Computed values

C15H13BrO4 in P-1, No. 2 by HSE06 => computed minimum direct band gap 4.95 eV, computed fundamental gap including spin–orbit effects 4.88 eV
AgCu2PS4 in I-42m, No. 121 by HSE06 => computed minimum direct band gap 2.54 eV, computed fundamental gap including spin–orbit effects 2.53 eV
Rb2Ba(CO3)2 in R-3m, No. 166 by HSE06 => computed minimum direct band gap 5.35 eV, computed fundamental gap including spin–orbit effects 5.35 eV
Ca2FeH6 in Fm-3m by HSE06 => computed minimum direct band gap 3.91 eV, computed fundamental gap including spin–orbit effects 3.89 eV
LaMg2MnH8 in P-3m1, No. 164 by HSE06 => computed minimum direct band gap 2.40 eV, computed fundamental gap including spin–orbit effects 2.02 eV
MnFeBr4 in C2/m, No. 12 by HSE06 => computed minimum direct band gap 3.31 eV
TlLu(SeO4)2 in P-3m1 by HSE06 => computed minimum direct band gap 6.01 eV, computed fundamental gap including spin–orbit effects 5.51 eV, computed direct gap Eg,dir with spin-orbit coupling included 5.93 eV
Rb2TcCl6 in Fm-3m, No. 225 by HSE06 => computed minimum direct band gap 3.30 eV
K2MgMnF6 in Fm-3m, No. 225 by HSE06 => computed minimum direct band gap 5.72 eV
KMnPuS3 in Cmcm, No. 63 by HSE06 => computed minimum direct band gap 2.62 eV
K7O2I2Br in I4/mmm, No. 139 by HSE06 => computed minimum direct band gap 2.40 eV, computed fundamental gap including spin–orbit effects 2.39 eV, computed direct gap Eg,dir with spin-orbit coupling included 2.39 eV
K3Bi2NpS6 in C2/m, No. 12 by r2SCAN+rVV10 => computed minimum direct band gap 1.17 eV, computed fundamental gap including spin–orbit effects 0.42 eV